monoclinic Sn2Ge [#12], (110) face; r2SCAN; WF 4.34 eV
Mn2Co4B3 [Pmma], (311) surface; r2SCAN; WF 4.79 eV